Relaxed structures from a DFT study of interstitial H near the interface of orthorhombic HfO2(100) on amorphous Al2O3

They can include metastable forms and reference structures, such as a clean host or a free molecule. Learned potentials proposed many of the starting structures, and made any amorphous part.

A periodic cell (Al108HHf100O362, charge -1), relaxed in HSE06:
571
Lattice="11.312 11.2991 0 -11.2096 11.2991 0 0 0 24.4026" pbc="T T T"
O -4.121 15.242 0.037
O 7.134 15.238 0.001
O 3.599 8.141 0.109
O -7.662 8.159 0.117
O -3.803 8.705 0.137
O 7.497 8.653 0.112
O 4.477 10.734 0.091
O -6.783 10.753 0.097
O -5.029 12.887 0.092
O 6.216 12.895 0.072
O 1.345 3.4 0.151
O -2.692 6.105 0.156
O 1.433 14.694 0.156
O -6.533 15.77 0.233
O 4.729 15.785 0.239
O -2.62 17.386 0.161
O -1.22 10.048 0.368
O 10.046 10.041 0.375
O -0.184 6.455 0.528
O 1.812 10.946 0.518
O -9.454 10.957 0.536
O -2.241 13.482 0.508
O -0.121 17.756 0.533
O 9.059 13.496 0.557
Hf -4.858 11.053 0.93
Hf 6.395 11.07 0.925
Hf 4.128 6.359 1.048
Hf -2.443 4.237 1.127
Hf 1.952 12.95 1.11
Hf -9.317 12.964 1.11
Hf -2.379 15.531 1.135
Hf 4.179 17.676 1.059
Hf -0.204 8.32 1.204
Hf -0.15 19.625 1.216
Hf 1.056 5.066 1.412
Hf 1.119 16.361 1.415
Hf -3.747 7.196 1.5
Hf -8.02 9.703 1.461
Hf 3.246 9.689 1.455
Hf -1.364 11.918 1.546
Hf 9.897 11.914 1.547
Hf -5.69 14.323 1.457
Hf 5.57 14.332 1.452
Hf -3.683 18.485 1.499
O -7.453 13.108 1.813
O 3.814 13.105 1.811
O -3.115 10.91 1.971
O 8.14 10.902 1.964
O -0.675 4.056 2.089
O 1.537 8.554 2.065
O -0.608 15.332 2.079
O 1.59 19.856 2.076
O -5.362 6.157 2.235
O 5.904 6.152 2.225
O -1.835 7.907 2.404
O -1.781 19.197 2.411
O 0.433 1.148 2.483
O 2.8 5.628 2.514
O -6.172 10.177 2.454
O 5.09 10.178 2.453
O 0.488 12.447 2.481
O -3.914 14.701 2.549
O 7.343 14.709 2.54
O 2.853 16.929 2.522
O -7.404 7.967 2.72
O 3.858 7.966 2.716
O -5.165 12.505 2.682
O 6.098 12.51 2.675
O 1.625 3.387 2.757
O -2.928 5.653 2.78
O -0.709 10.236 2.839
O 1.684 14.687 2.766
O -2.868 16.942 2.781
O -0.657 21.523 2.843
O 0.402 6.364 3.122
O -4.168 8.512 3.117
O 7.093 8.506 3.111
O -8.6 10.88 3.14
O 2.661 10.882 3.128
O 0.455 17.657 3.125
O 9.432 13.044 3.235
O -1.827 13.055 3.222
O -6.327 15.224 3.224
O 4.933 15.222 3.225
Hf -2.476 9.62 3.682
Hf 8.78 9.619 3.681
Hf -6.871 11.932 3.704
Hf 4.391 11.931 3.701
Hf -0.153 2.883 3.758
Hf -4.683 5.107 3.846
Hf 2.119 7.397 3.768
Hf -0.093 14.181 3.762
Hf -4.631 16.403 3.843
Hf 2.17 18.696 3.774
Hf 3.065 4.068 4.099
Hf -1.409 6.335 4.063
Hf -5.943 8.615 4.082
Hf 5.319 8.614 4.078
Hf -10.447 10.851 4.096
Hf 0.817 10.85 4.094
Hf -3.672 13.126 4.065
Hf 7.587 13.127 4.065
Hf 3.119 15.366 4.107
Hf -1.356 17.636 4.069
O 0.959 8.816 4.649
O -3.554 11.061 4.627
O 7.7 11.06 4.625
O -8.037 13.306 4.62
O 3.226 13.303 4.623
O -1.293 4.309 4.668
O -5.822 6.577 4.703
O 5.44 6.577 4.696
O -1.235 15.607 4.667
O 1.008 20.114 4.655
O 0.161 1.291 5.114
O 2.417 5.814 5.113
O -2.069 8.08 5.071
O -6.576 10.361 5.102
O 4.684 10.361 5.101
O 0.214 12.587 5.115
O 2.467 17.113 5.122
O -2.02 19.38 5.074
O -4.289 14.828 5.173
O 6.969 14.828 5.172
O -5.422 12.593 5.342
O 5.837 12.593 5.344
O 1.31 3.54 5.375
O -3.195 5.808 5.359
O -7.71 8.09 5.358
O 3.552 8.091 5.355
O -0.919 10.332 5.41
O 10.338 10.333 5.408
O 1.365 14.836 5.386
O -3.14 17.106 5.358
O -0.185 6.549 5.813
O -4.667 8.824 5.808
O 6.592 8.824 5.806
O 2.085 11.049 5.835
O -9.178 11.05 5.835
O -2.407 13.32 5.827
O 8.846 13.321 5.83
O -6.886 15.58 5.838
O 4.374 15.58 5.846
O -0.134 17.847 5.819
Hf -2.548 4.069 6.393
Hf 4.216 6.338 6.384
Hf -0.292 8.597 6.377
Hf -4.768 10.859 6.367
Hf 6.488 10.858 6.368
Hf -9.263 13.084 6.379
Hf 2.001 13.081 6.384
Hf -2.492 15.367 6.392
Hf 4.267 17.638 6.39
Hf -0.242 19.898 6.379
Hf 0.963 5.122 6.71
Hf -3.521 7.39 6.702
Hf -8.007 9.657 6.727
Hf 3.255 9.654 6.728
Hf -1.263 11.909 6.712
Hf 9.993 11.911 6.709
Hf -5.73 14.158 6.729
Hf 5.528 14.156 6.735
Hf 1.018 16.421 6.718
Hf -3.471 18.689 6.701
O 6.059 6.228 7.247
O -0.723 3.96 7.29
O -5.203 6.23 7.253
O 1.532 8.543 7.288
O -2.969 10.769 7.299
O 8.286 10.768 7.3
O -7.437 12.998 7.282
O 3.822 12.995 7.291
O -0.669 15.259 7.296
O 1.583 19.843 7.292
O 0.469 1.113 7.711
O 2.737 5.644 7.69
O -1.753 7.925 7.745
O 0.524 12.413 7.72
O 2.791 16.944 7.703
O -1.703 19.222 7.746
O -6.21 10.166 7.771
O 5.049 10.165 7.776
O -3.957 14.701 7.752
O 7.299 14.702 7.755
O 1.616 3.372 8.015
O -2.835 5.645 7.961
O -7.363 7.918 7.969
O 3.898 7.916 7.968
O -0.637 10.158 8.005
O -5.074 12.44 8.002
O 6.18 12.438 8.009
O 1.67 14.673 8.03
O -2.782 16.944 7.961
O -0.59 21.456 7.999
O 0.398 6.257 8.446
O -4.092 8.476 8.449
O 7.167 8.472 8.449
O 2.703 10.75 8.496
O -8.557 10.754 8.488
O -1.823 13.047 8.478
O 9.431 13.046 8.473
O -6.304 15.257 8.476
O 4.953 15.255 8.484
O 0.452 17.556 8.45
Hf -0.186 2.843 9.016
Hf -4.648 5.13 8.993
Hf 2.127 7.353 8.979
Hf -6.824 11.87 9.016
Hf 4.435 11.867 9.027
Hf -0.13 14.142 9.023
Hf -4.597 16.43 8.989
Hf 2.181 18.653 8.983
Hf -2.425 9.671 9.053
Hf 8.832 9.671 9.052
Hf 3.1 3.991 9.34
Hf -1.405 6.358 9.339
Hf -10.423 10.764 9.28
Hf 0.838 10.762 9.293
Hf -1.353 17.659 9.336
Hf -5.88 8.54 9.382
Hf 5.378 8.539 9.385
Hf -3.625 13.135 9.406
Hf 7.633 13.132 9.411
Hf 3.153 15.29 9.357
O -5.905 6.497 9.813
O 5.36 6.499 9.81
O 0.945 8.756 9.912
O 3.245 13.25 9.917
O -8.014 13.25 9.903
O 0.998 20.057 9.908
O -1.231 4.332 9.97
O -3.555 11.114 9.954
O 7.696 11.109 9.96
O -1.172 15.632 9.978
O 2.449 5.717 10.21
O 2.497 17.019 10.23
O 0.207 1.192 10.267
O 0.258 12.493 10.286
O -4.224 14.874 10.345
O -1.989 8.09 10.397
O 7.028 14.872 10.35
O -1.936 19.386 10.397
O -3.227 5.857 10.514
O -6.524 10.303 10.469
O 4.734 10.3 10.482
O -3.17 17.156 10.513
O -7.739 8.035 10.625
O 3.52 8.034 10.623
O -0.972 10.383 10.605
O 10.281 10.381 10.594
O 1.312 3.461 10.676
O -5.481 12.63 10.674
O 5.776 12.628 10.695
O 1.367 14.764 10.697
O -4.516 8.858 10.991
O 6.744 8.853 10.995
O 8.902 13.317 11.137
O -0.195 6.578 11.177
O -9.158 10.885 11.162
O 2.104 10.884 11.18
O -2.349 13.322 11.152
O -6.868 15.53 11.198
O 4.397 15.529 11.22
O -0.132 17.881 11.176
Hf -9.327 12.858 11.484
Hf 1.937 12.859 11.5
Hf -2.662 4.14 11.629
Hf 4.089 6.264 11.595
Hf -0.237 8.704 11.637
Hf -2.597 15.444 11.625
Hf 4.149 17.564 11.602
Hf -0.185 20.008 11.627
Hf -4.762 10.82 11.675
Hf 6.492 10.813 11.688
Hf 0.806 5.017 11.875
Hf -3.408 7.392 11.939
Hf 0.872 16.335 11.883
Hf -3.356 18.687 11.938
Hf -7.876 9.518 12.08
Hf 3.381 9.502 12.095
Hf -1.223 11.91 12.149
Hf 10.014 11.901 12.142
Hf -5.863 14.046 12.174
Hf 5.399 14.038 12.202
O -5.367 6.797 12.321
O 5.895 6.788 12.32
O -0.852 4.065 12.612
O -0.785 15.398 12.638
O 2.352 5.924 12.678
O -2.851 10.637 12.664
O 8.397 10.616 12.666
O -7.781 13.26 12.699
O 3.47 13.271 12.724
O 2.43 17.203 12.719
O 1.498 8.5 12.769
O 1.552 19.802 12.764
O 0.407 1.595 12.883
O 0.466 12.931 12.906
O -4.095 14.693 12.937
O 7.169 14.678 12.963
O -2.945 5.691 13.064
O -1.604 8.051 13.115
O -6.075 9.823 13.13
O 5.197 9.778 13.144
O -0.193 10.309 13.094
O -2.886 16.989 13.063
O -1.546 19.352 13.11
O -0.15 21.601 13.083
O -5.081 12.244 13.169
O 6.161 12.225 13.195
O -7.443 7.705 13.378
O 3.817 7.69 13.379
O 1.4 3.848 13.813
O -3.902 8.249 13.794
O 7.377 8.218 13.814
O -1.875 1.902 13.853
Al -0.323 2.915 13.89
Al -5.648 7.763 13.87
Al 5.618 7.759 13.861
O -8.412 10.43 13.856
O 2.863 10.403 13.88
O -1.792 13.252 13.897
Al -0.256 14.266 13.929
O 1.444 15.161 13.885
Al 2.121 7.105 14.039
Al -2.6 9.481 14.048
Al 2.185 18.442 14.026
Al 8.657 9.477 14.056
Al -8.295 14.19 14.123
O -6.761 15.071 14.08
O 4.499 15.056 14.127
Al 1.196 9.867 14.176
Al 2.963 14.183 14.16
Al 1.242 21.19 14.166
Al -3.296 14.025 14.334
Al 7.986 14.028 14.374
O 0.314 6.309 14.479
O 0.41 17.648 14.457
Al -3.589 5.733 14.706
Al -1.113 7.316 14.741
Al -3.522 17.037 14.707
Al -1.027 18.64 14.719
O -5.333 6.076 14.76
O 5.939 6.065 14.767
Al -4.826 11.657 14.798
Al 6.44 11.664 14.831
Al 4.205 9.914 14.983
Al -7.076 9.966 14.968
Al 4.489 5.145 15.156
O -3.487 10.549 15.222
O 7.771 10.536 15.241
Al 4.578 16.416 15.218
O 2.807 5.803 15.262
O 1.583 8.382 15.264
O 2.866 17.076 15.347
O 1.658 19.707 15.263
O -3.171 4.154 15.408
Al 0.967 4.861 15.387
O -6.033 8.548 15.433
O -1.258 9.026 15.378
O -3.12 15.438 15.386
Al 1.074 16.242 15.398
O -1.187 20.336 15.378
O -0.467 3.714 15.482
O 5.262 8.497 15.453
O -4.236 13.134 15.47
O 7.027 13.142 15.513
O -8.831 13.408 15.501
O 2.402 13.391 15.523
O 0.782 10.93 15.625
O -10.485 10.969 15.604
O -0.408 15.163 15.572
O -2.414 6.617 15.72
O -2.283 17.882 15.707
O -6.21 11.322 15.769
O 5.055 11.284 15.784
O 3.227 9.891 16.505
O -8.052 9.961 16.491
Al -9.54 12.236 16.473
Al 1.721 12.196 16.487
Al -0.282 9.917 16.573
Al -1.848 15.297 16.625
Al -0.222 21.257 16.567
Al -1.882 4.108 16.689
O 4.484 4.866 16.91
Al 2.203 8.585 16.928
Al -3.065 10.314 16.919
Al 8.194 10.292 16.939
Al 2.276 19.928 16.926
Al 6.119 8.123 16.955
Al -5.207 8.215 16.951
O 4.62 16.166 16.964
H -0.808 5.164 17.132
O 1.333 5.102 17.173
Al -3.893 13.305 17.16
Al 7.353 13.317 17.217
O -2.144 13.638 17.236
O 1.284 16.509 17.212
O -2.222 2.41 17.276
O 7.854 8.614 17.292
O -3.466 8.676 17.303
O -4.742 6.588 17.405
O -1.464 10.885 17.423
O 9.792 10.907 17.422
O -4.555 17.75 17.394
Al 2.985 5.62 17.486
Al -6.94 11.016 17.464
Al 4.334 10.952 17.467
Al 3.073 16.932 17.465
Al -2.662 18.167 17.639
O 0.486 1.432 17.715
Al -2.87 6.91 17.679
O 3.107 7.347 17.747
O -3.927 11.626 17.737
O 0.546 12.702 17.729
O 3.15 18.67 17.747
O 0.686 9.071 17.783
O 7.348 11.612 17.765
O 2.845 11.935 17.834
O -8.425 11.993 17.838
O 0.776 20.45 17.784
O -5.982 9.448 17.902
O 5.34 9.376 17.89
O -4.769 14.51 17.914
Al -5.248 16.153 17.884
Al 6.248 16.165 17.903
O -2.921 5.05 18.026
O -2.262 16.365 17.965
Al -1.177 1.27 18.125
O 6.398 14.412 18.065
Al -1.115 12.522 18.162
O -0.895 18.422 18.226
O -1.115 7.087 18.284
Al 0.117 5.728 18.39
Al 0.315 17.134 18.568
O 5.082 11.55 18.997
O -6.174 11.636 18.986
Al -9.582 12.42 19.154
Al 1.706 12.384 19.156
O 3.155 5.335 19.304
Al -0.01 8.213 19.272
O 3.153 16.646 19.293
Al 0.1 19.62 19.28
O 1.149 6.868 19.371
Al -4.351 11.42 19.447
Al 6.91 11.374 19.47
O 1.268 18.294 19.481
O -0.614 4.676 19.645
Al -6.319 9.236 19.585
Al 4.954 9.187 19.57
O -5.343 16.245 19.644
O 1.61 2.872 19.741
Al 3.003 7.199 19.719
O -1.068 13.387 19.745
O 1.713 14.134 19.733
O -0.393 16.02 19.739
O 5.912 16.269 19.653
O -3.253 18.1 19.704
Al 3.088 18.542 19.735
O -1.153 2.024 19.761
O -3.405 6.889 19.752
O -8.091 9.216 19.803
O 3.177 9.156 19.786
Al -2.392 5.132 19.916
O -6.348 7.508 19.881
O 4.954 7.459 19.857
O -10.734 11.155 19.95
Al -2.201 16.43 19.929
O 0.531 11.136 19.953
O -2.508 11.46 20.046
O -1.482 8.871 20.135
O 8.705 11.411 20.12
O -1.418 20.171 20.111
Al 3.007 3.882 20.237
Al 3.087 15.179 20.219
O -3.196 3.635 20.343
Al 6.28 6.462 20.328
O 6.362 9.943 20.347
O -4.896 9.996 20.338
O 4.455 14.115 20.281
O -6.795 14.154 20.31
Al 6.268 14.652 20.342
O -3.111 14.988 20.305
Al -0.013 3.202 20.365
Al -5.047 6.486 20.352
Al -6.786 12.406 20.432
Al 4.493 12.368 20.431
O -4.45 12.934 20.364
O 6.764 12.879 20.405
Al 0.121 14.484 20.384
Al -4.964 14.684 20.436
O 2.805 11.832 20.495
O -8.472 11.888 20.5
Al -1.058 10.551 20.629
Al 10.2 10.56 20.646
Al -2.658 13.259 20.627
Al -9.235 10.24 20.728
Al 2.028 10.184 20.707
Al 8.566 13.213 20.658
O 0.825 8.846 20.918
O 0.862 20.226 20.964
Al -2.438 7.69 21.124
Al -2.339 18.976 21.123
O -2.034 5.98 21.535
O -1.921 17.276 21.546
O 2.994 7.141 21.782
O 3.055 18.473 21.803
O 2.471 4.279 21.927
O 2.554 15.586 21.919
O 7.713 8.691 22.029
O -6.235 11.627 21.956
O 5.02 11.589 21.965
O 0.146 2.765 22.083
O -4.921 6.279 22.086
O -3.569 8.726 22.05
Al 6.291 10.249 22.09
Al -4.962 10.279 22.088
O 0.25 14.051 22.096
O -4.811 17.542 22.064
O 6.166 14.849 22.212
O -5.028 14.822 22.256
O 0.431 6.321 22.428
Al 0.246 8.082 22.376
O 2.747 10.049 22.392
O -8.513 10.095 22.407
O -0.984 10.53 22.384
O 10.263 10.533 22.399
O 8.694 13.34 22.433
O -2.519 13.359 22.398
O 0.514 17.628 22.439
Al 0.328 19.386 22.393
Al 2.093 5.881 22.635
O -6.007 8.9 22.555
O 5.265 8.854 22.554
Al 2.175 17.188 22.638
Al -7.706 8.548 22.795
Al 3.563 8.508 22.781
Al 1.722 2.969 22.88
O -1.46 7.964 22.888
Al 1.825 14.274 22.888
O -1.381 19.262 22.886
Al -4.725 7.79 23.119
Al 6.564 7.755 23.101
Al 3.659 11.426 23.089
Al -7.587 11.463 23.097
Al -1.281 5.989 23.258
Al -3.985 13.786 23.346
Al 7.184 13.809 23.273
Al -1.191 17.288 23.279
Al -1.157 2.467 23.419
Al -2.456 9.567 23.388
Al 8.812 9.552 23.386
O 7.383 10.824 23.393
O -3.861 10.864 23.381
O -8.519 12.912 23.388
O 2.759 12.894 23.387
Al -1.071 13.767 23.408
Al -5.185 16.27 23.387
Al 6.054 16.283 23.373
O -1.289 4.224 23.762
O 0.802 8.896 23.805
Al 0.261 10.644 23.785
O -1.206 15.517 23.771
O 0.871 20.203 23.823
Al 0.313 21.946 23.79
O -0.15 1.099 24.2
O -0.095 12.399 24.21
O -5.373 6.687 24.341
O 5.889 6.659 24.317
O 2.412 5.817 24.357
O 2.474 17.121 24.363
